First-principles data

EuCuSF in P4/nmm, uniaxial strain ∥ [001]: +1% by DFT-PBEsol => largest atomic spin magnetic moment 6.615 μ_B, E(ε) − E(0) 0.292 meV/atom, stress along the uniaxial loading direction (positive for tension) 0.785 GPa
Fe3Si2 (iron silicide) in R-3m by DFT-HSE06 => calculated bandgap energy 0.0 eV
CaPdCl4 in I4/mcm by DFT-PBEsol => average electron effective mass 0.64 mₑ
Be3Zn3S4Te2 in P3m1, -0.75% biaxial strain in the (0001) plane by DFT (LDA) => calculated min. direct gap 1.276 eV
Hg4SrAs2 (mercury strontium arsenide) in R-3m, uniaxial strain ∥ [11-20]: -2.4% by PET-OMAD-S (machine-learned potential) => atomic volume 24 A^3/atom
Ir-Ag-Ni-Al compound IrAgNi2Al4 in R-3m by DFT (LDA) => formation energy per atom -0.6 eV atom⁻¹
Sb2Te3 in R-3c, uniaxial strain ∥ [1-100]: +2%, transverse dimensions constant by DFT-r2SCAN => E(ε) − E(0) 0.547 meV/atom, stress along the uniaxial loading direction (positive for tension) 0.311 GPa
Zr-Ta-Sn compound Zr3TaSn2 in P-3m1 by PET-OMAD-S (machine-learned potential) (remark: without LO-TO splitting) => highest-frequency Γ mode without LO–TO splitting 228 cm^-1
NbSe2 (niobium selenide) in Pa-3 by LDA (VWN) (remark: doubtful: it includes the strain energy of another functional's geometry) => ΔE relative to 2H 438.4 meV/atom
NbSnPtTe6 (niobium tin platinum telluride) in R3, +2% biaxial strain parallel to (0001), zero out-of-plane strain by r2SCAN+rVV10 => mean density of states in a window of roughly ±0.2 eV centred on E_F 0.432 states/eV per atom, E(ε) − E(0) 7.541 meV/atom, average in-plane normal stress (+ tensile, − compressive) 2.024 GPa
RuCo4NiAl2 in R-3m by DFT-PBEsol => atomic volume 11 A^3/atom
HfSn2SiO8 in Pmmn by DFT-HSE06 => ρ_calc 7.218 g cm⁻³, mean NN distance 1.901 Å, a-axis lattice constant 6.531 Å, unit-cell edge length b 6.555 Å, lattice parameter c 6.147 Å
In2Ga2S3Se in R3m by PBEsol+D3(BJ) => calculated min. direct gap 0.845 eV
ordered Mg0.25Zn0.75Pt in I4/mmm, biaxially strained by -2.4% in the (100) plane by DFT-r2SCAN => atomic volume 14 A^3/atom
Al3B2P5 in I-4m2, using the Al3B2As5 cell parameters by DFT (LDA) => calculated bandgap energy 0.8 eV
LaRuPbSi (lanthanum ruthenium lead silicide) in P21/m, uniaxial strain ∥ [010]: +2% by DFT-r2SCAN => a-axis lattice constant 4.530 Å, unit-cell edge length b 4.504 Å, lattice parameter c 9.073 Å, ρ_calc 8.713 g cm⁻³, mean NN distance 2.631 Å, shortest bond length from Si to its first coordination sphere 2.368 Å